Calculated properties

Task: estimate the r2SCAN+rVV10 result for Ba2PdCu in R3m.
Answer: states at the Fermi level 0.96 per eV per atom

Task: estimate the r²SCAN result for Zr6Zn23Si in Fm-3m, cubic.
Answer: calculated band gap 0.00 eV

Task: estimate the r2SCAN shifted to the HSE06 gap result for NaLiPdSe2 in Cmc21, orthorhombic.
Answer: refractive index at 589 nm (along a) 4.80, refractive index at 589 nm (along b) 3.29 and refractive index at 589 nm (along c) 3.50

Task: estimate the r²SCAN result for the 99Ru Mössbauer spectrum of Cs2NaRuF6 in Fm-3m.
Answer: isomer shift against Ru metal (Ru) -0.77 mm/s, quadrupole coupling (Ru) -1.83 mm/s, field gradient Vzz (Ru) -23.6 ×10²¹ V/m² and field gradient's asymmetry (Ru) 0.00

Task: estimate the r2SCAN+U result for MnInZrF7 in Cmcm, orthorhombic.
Answer: energy of formation -3.29 eV per atom

Task: estimate the r2SCAN+rVV10 result for SnN2F4 in P-1.
Answer: distance to the next valence band 0.26 eV

Q: What does r²SCAN give for Y6C3Cl5 in C2/m, monoclinic?
A: The electrons per atom (filled shells, Y 4d) is 1.8, the band centre from the Fermi level (filled shells, Y 4d) is -3.38 eV, the electrons per atom (filled shells, C 2p) is 3.4, the band centre from the Fermi level (filled shells, C 2p) is -2.05 eV, the electrons per atom (filled shells, Cl 3p) is 5.4 and the band centre from the Fermi level (filled shells, Cl 3p) is -5.93 eV.

Q: What does r2SCAN+U give for piemontite (Ca2MnAl2Si3O12(OH))?
A: The log moment slope with log volume is 0.07 and the hydrostatic bulk modulus is 128 GPa.

Q: What does r2SCAN+rVV10 give for C14H18N2O5 in P-1, triclinic?
A: The energy of formation is -0.36 eV per atom.

Q: What does r²SCAN give for Ag4Au5 in I4/mmm, tetragonal?
A: The states at the Fermi level per eV per atom of its element (Ag 4d) is 0.042 and the states at the Fermi level per eV per atom of its element (Au 5d) is 0.085.

Q: What does r2SCAN+U give for TlAlVF6 in Imma, orthorhombic?
A: The energy above hull is 0.0 meV/atom, the density is 5.13 g/cm³ and the formation energy with spin-orbit coupling is -3.169 eV/atom.

Task: estimate the r²SCAN result for Pd3Te2 in Ibam, orthorhombic.
Answer: permittivity at 633 nm (ε1) -6.2 and permittivity at 633 nm (ε2) 14